{"formula": "monoclinic Bi2Sb2Se3Te3", "sg": "C2/m, #12", "case": "neutral vacant antimony site, 30-atom cell, from the pure elements", "xc": "PBEsol+D3(BJ)", "remark": "doubtful: it includes the strain energy of another functional's geometry", "energy of formation [eV]": 2.75}
{"formula": "Ta2W4Mo", "sg": "R-3m", "xc": "DFT-r2SCAN", "cell parameter a [angstrom]": 4.507, "c [angstrom]": 19.53}